| Formula | System | Theory | Enthalpy with the P21/c phase taken as zero [meV/atom] |
|---|---|---|---|
| rutile (titanium dioxide) | at 10 GPa | PBE | 15.57 |